Computed values

compound; space group; theory; volume [Å³ per atom]
K6O2Se; P-31m; DFT-HSE06; 32.3